Task: estimate the RPBE on r2SCAN geometries result for vacancy-mediated Be diffusion in C1 Ti1 (No. 225) (Ti-substitutional, in a pair with V_Ti, rich limits at Δμ$_i$ = 0 or zero vacancy formation energy, whichever is reached first, without other compounds) (remark: the same calculation in r2SCAN missed its lab check; a lower path may be missing; may be too low, as another hop didn't converge; diffusion in real samples may be far faster).
Answer: E$_a$ for diffusion, equilibrium c$_v$, Ti-rich 7.44 eV and E$_a$ for diffusion, equilibrium c$_v$, C-rich 6.94 eV

Task: estimate the optB86b-vdW on r2SCAN geometries result for vacancy-mediated Sc diffusion in Al1 N1 Ti2 (No. 194) (on the Al sublattice, in a pair with one Al vacancy) (remark: the same calculation in r2SCAN missed its lab check; an upper bound; diffusion in real samples may be far faster).
Answer: activation energy of diffusion with equilibrium vacancies, referenced to bulk Al 3.90 eV